We ran GGA-PBE on Ir2BeGa [Fm-3m] and found that its net magnetization is 0.00 μB per atom. We ran r²SCAN+rVV10 on AlLi2 [Cmcm, orthorhombic] and found that its net magnetization is 0.00 μB per atom. We ran r2SCAN meta-GGA on Mo2Sb3O9(BO3) [P1] and found that its net magnetization is 0.00 μB per atom. When F16Zr5 [P4/nnc, tetragonal] is calculated with r2SCAN meta-GGA, the net magnetization is 0.00 μB per atom. We ran r²SCAN+rVV10 on AgBiHgS3 [Cc, monoclinic] and found that its net magnetization is 0.00 μB per atom. When AsNaRb2 [P6_3/mmc, hexagonal] is calculated with r2SCAN meta-GGA, the net magnetization is 0.00 μB per atom. We ran r²SCAN+D3 on SrHCl (strontium hydride chloride) [P4/nmm, tetragonal] and found that its net magnetization is 0.00 μB per atom. We ran r2SCAN meta-GGA on BeLiSi [P6_3/mmc, hexagonal] and found that its net magnetization is 0.00 μB per atom. When BeAl2O4 (beryllium aluminium oxide) [R32, rhombohedral] is calculated with r2SCAN meta-GGA, the net magnetization is 0.00 μB per atom. We ran r²SCAN+rVV10 on K2LiAlP2 [Ibam] and found that its net magnetization is 0.00 μB per atom. We ran r2SCAN meta-GGA on C2OPa2 [P-3m1, trigonal] and found that its net magnetization is 0.00 μB per atom. When A15 Nb3Si is calculated with r2SCAN meta-GGA, the net magnetization is 0.00 μB per atom. When Al6MoTi [P4/mmm, tetragonal] is calculated with r2SCAN meta-GGA, the net magnetization is 0.00 μB per atom. We ran r2SCAN meta-GGA on CaF4Pd [I4_1/a, tetragonal] and found that its net magnetization is 0.00 μB per atom. When AlAsSi [Pnma, orthorhombic] is calculated with HSE06+D3, the net magnetization is 0.00 μB per atom. When TaRuH3 [Pm-3m] is calculated with r2SCAN meta-GGA, the net magnetization is 0.00 μB per atom. When Li2MnF5 [C2/m] is calculated with r²SCAN+U, the net magnetization is 0.00 μB per atom. We ran HSE06 hybrid DFT on AgO2Y [P6_3/mmc, hexagonal] and found that its net magnetization is 0.00 μB per atom. When Cs2LiPS4 [Cmc2_1, orthorhombic] is calculated with r2SCAN meta-GGA, the net magnetization is 0.00 μB per atom. We ran r2SCAN meta-GGA on K2SO3 (dipotassium sulfite) [P-3m1, trigonal] and found that its net magnetization is 0.00 μB per atom. We ran r²SCAN+rVV10 on Bi2Li2Y [P-3m1, trigonal] and found that its net magnetization is 0.00 μB per atom. When Cl6Li2Th [P312, trigonal] is calculated with r²SCAN+rVV10, the net magnetization is 0.00 μB per atom. We ran r2SCAN meta-GGA on Sc2SiTc [Fm-3m, cubic] and found that its net magnetization is 0.00 μB per atom. When HNa5O8P2 [Pm, monoclinic] is calculated with r2SCAN meta-GGA, the net magnetization is 0.00 μB per atom. When BaP2Ru2 [I4/mmm, tetragonal] is calculated with r2SCAN meta-GGA, the net magnetization is 0.00 μB per atom. We ran r2SCAN meta-GGA on AuCsSi [Immm, orthorhombic] and found that its net magnetization is 0.00 μB per atom. We ran r2SCAN meta-GGA on B6S12SnSr2 [R-3, rhombohedral] and found that its net magnetization is 0.00 μB per atom. We ran r²SCAN+rVV10 on GaBr [P-3m1] and found that its net magnetization is 0.00 μB per atom. When S3ScY [R3c, rhombohedral] is calculated with r²SCAN+rVV10, the net magnetization is 0.00 μB per atom. When CoGaIr2 [Fm-3m, cubic] is calculated with r2SCAN meta-GGA, the net magnetization is 0.65 μB per atom. When AuBaLi8 [Amm2, orthorhombic] is calculated with r²SCAN+rVV10, the net magnetization is 0.00 μB per atom. We ran GGA-PBEsol on Ca4IrLi3N4 [Cmmm, orthorhombic] and found that its net magnetization is 0.00 μB per atom.